{"compound": "rhombohedral Be8CoGa", "space_group": "R3m", "method": "PBEsol", "net magnetization [Bohr magnetons per atom]": 0.00}
{"compound": "NiPtO4", "space_group": "Cmmm", "method": "r²SCAN+U", "remark": "the magnetic order is undecided", "net magnetization [Bohr magnetons per atom]": 0.00}
{"compound": "cubic NaS2Sn", "space_group": "Fd-3m", "method": "r²SCAN+rVV10", "net magnetization [Bohr magnetons per atom]": 0.00}
{"compound": "monoclinic B4FeV2W2", "space_group": "C2/m", "method": "r2SCAN", "remark": "the magnetic order is undecided", "net magnetization [Bohr magnetons per atom]": 0.00}
{"compound": "trigonal Bi3IrMg3Pt2", "space_group": "P3m1", "method": "r²SCAN+rVV10", "net magnetization [Bohr magnetons per atom]": 0.00}
{"compound": "rhombohedral Hf3N6TaTi2", "space_group": "R3m", "method": "r2SCAN", "net magnetization [Bohr magnetons per atom]": 0.00}
{"compound": "cubic CoCr4O8Zn", "space_group": "F-43m", "method": "r²SCAN+U", "remark": "the magnetic order is undecided", "net magnetization [Bohr magnetons per atom]": 0.00}
{"compound": "Al2Ti2SnGeSiO13", "space_group": "P3", "method": "r2SCAN", "net magnetization [Bohr magnetons per atom]": 0.00}
{"compound": "rhombohedral La2O11Ti4", "space_group": "R3c", "method": "r2SCAN", "net magnetization [Bohr magnetons per atom]": 0.00}
{"compound": "tetragonal N2ScZr", "space_group": "P4_2/mmc", "method": "r2SCAN", "net magnetization [Bohr magnetons per atom]": 0.00}
{"compound": "triclinic O5Tl5V", "space_group": "P1", "method": "r²SCAN+rVV10", "net magnetization [Bohr magnetons per atom]": 0.00}
{"compound": "cubic MnO4Zn3", "space_group": "P-43m", "method": "r²SCAN+U", "net magnetization [Bohr magnetons per atom]": 0.00}